monoclinic As4BaFe4K (space group C2/m) ((100)-plane biaxial strain: +1.5%) was studied in PBEsol, where its maximum distance from As to its first-shell neighbors equals 2.307 Å and its relative change in the (100) interplanar spacing equals -2.643 %. Al2InGa3N6 (space group P31m) was studied in PBEsol, where its crystallographic density D_x equals 5.496 g/cm^3, its average nearest-neighbor distance equals 1.931 Å, its cell length a equals 5.569 Å, its c lattice constant equals 5.198 Å and its average Al-site bond length (4 nearest neighbors) equals 1.885 Å. Within PBE, tetragonal BiCuS2 (space group P4/mmm) is found to have a crystallographic density D_x of 6.631 g/cm^3, an average nearest-neighbor distance of 2.703 Å, a cell length a of 3.949 Å, a c lattice constant of 5.406 Å and an average Cu-site bond length (6 nearest neighbors) of 2.763 Å. Experimentally, BiCuS2 (emplectite, Pnma) has a density of 6.38 g/cm³. monoclinic O5TaV (space group P2/m) (5 GPa) was studied in r2SCAN, where its theoretical E_g (direct) equals 1.272 eV.